GaAl2ScO6 [R3] / DFT-PBEsol / energy relative to the composition-weighted average of Sc3GaO6 and Al3GaO6 in their R3 forms 22.20 meV/atom